Computed values

Formula	System	Theory	Remark	Result
adsorbed Re2 cluster on the basal plane of monolayer 1T-PtSe2	lowest-energy flat-lying configuration	r²SCAN+rVV10	-	shortest Re-Re distance within the cluster 2.12 Å; shortest distance to a surface Se atom 2.43 Å; net Bader charge on the cluster 0.60 e; net Hirshfeld spin moment on the cluster 0.6 μB; adhesion energy against the free cluster frozen in this shape (positive if bound) 2.97 eV
Re4/Ta(110)	lowest-energy flat-lying configuration	r²SCAN+rVV10	the program warned about an electronic state	shortest Re-Re distance within the cluster 2.56 Å; shortest distance to a surface Ta atom 2.46 Å; net Bader charge on the cluster -2.42 e; net Hirshfeld spin moment on the cluster 0.0 μB; adhesion energy against the free cluster frozen in this shape (positive if bound) 19.24 eV